Calculated properties

According to evGW0@PBEsol, neutral Va_O (site 2 of 3) in V2O5 (vanadium oxide) (#43) (28 atoms/cell) (remark: doubtful) has a calculated widest band gap in the vicinity of the Fermi level of 3.324 eV. In experiments on undoped V2O5 (Pmmn), the band gap is 2.3 eV.